Zn in place of one Ir atom 3.8 Å below the Ir(100) surface; BEEF-vdW on rescaled rev-vdW-DF2 geometries (remark: the same calculation in rev-vdW-DF2 missed its lab check on pure metals; the real surface reconstructs, unlike this one); E$_{sub}$ (Zn replacing Ir, solid Zn and Ir as references) 0.01 eV
iodine substituting for a single rhodium atom 0.5 Å beneath the silicon-terminated (011) surface of RhSi in the MnP structure, axis convention b < a < c, I relaxes away from the substitutional site; r²SCAN+rVV10 on rescaled rev-vdW-DF2 geometries (remark: the same calculation in rev-vdW-DF2 missed its lab check on pure metals); substitution energy ΔE$_{sub}$ (I source: HI gas minus 0.5 H$_{2}$, Rh sink: solid Rh) 0.68 eV
W(110) with one top-layer W atom replaced by As; r²SCAN+rVV10 on rescaled rev-vdW-DF2 geometries (remark: the same calculation in rev-vdW-DF2 missed its lab check on pure metals); ΔE$_{sub}$ (As from AsH$_{3}$(g) − 3/2 H$_{2}$(g), W to W(s)) -1.95 eV; segregation energy ΔE$_{seg}$ referenced to a like site 4.4 Å beneath the surface (negative values favour this site) -3.13 eV
Rh in place of one Ti atom 4.7 Å below the Si-terminated C54-TiSi2(111) surface, axes a < b < c; rev-vdW-DF2 (remark: this method missed its lab check on pure metals; the clean surface is partly reconstructed); E$_{sub}$ (Rh replacing Ti, solid Rh and Ti as references) 0.82 eV
Co/Si-terminated CoSi(100) with one Si atom in the outermost plane replaced by H, H sits at the side of the vacancy, whose formation is included; r²SCAN+rVV10 on rescaled rev-vdW-DF2 geometries (remark: the same calculation in rev-vdW-DF2 missed its lab check on pure metals; the slab may have a lower magnetic state; the clean slab may be magnetic; run without spin, though it may be magnetic); substitution energy (H taken from gaseous ½ H2, Si returned to solid Si) 1.78 eV
Nb substituting for one Si atom at a depth of 0.3 Å in Ni/Si-terminated NiSi(111), axis convention b < a < c, Nb relaxes away from the substitutional site; r²SCAN+rVV10 on rescaled rev-vdW-DF2 geometries (remark: the same calculation in rev-vdW-DF2 missed its lab check on pure metals); E$_{sub}$ (Nb replacing Si, solid Nb and Si as references) 0.92 eV; segregation energy ΔE$_{seg}$ referenced to a like site 4.9 Å beneath the surface (negative values favour this site) -0.75 eV
Mo(100) with one top-layer Mo atom replaced by Cl, Cl does not stay on-site when relaxed; r²SCAN+rVV10 on rescaled rev-vdW-DF2 geometries (remark: the same calculation in rev-vdW-DF2 missed its lab check on pure metals; run without spin, though it may be magnetic; metastable, as the impurity lies lower away from the site); substitution energy ΔE$_{sub}$ (Cl source: HCl gas minus 0.5 H$_{2}$, Mo sink: solid Mo) -1.15 eV; segregation energy ΔE$_{seg}$ referenced to a like site 4.6 Å beneath the surface (negative values favour this site) -5.63 eV
substitutional O on the Ni site 3.8 Å below the Ni-terminated δ-Ni$_{2}$Si(100) surface, axis convention b < a < c, O relaxes away from the substitutional site; BEEF-vdW on rescaled rev-vdW-DF2 geometries (remark: the same calculation in rev-vdW-DF2 missed its lab check on pure metals; the clean slab may be magnetic); substitutional incorporation energy of O from H$_{2}$O gas, with H$_{2}$ released and the displaced Ni placed in ferromagnetic solid Ni 2.59 eV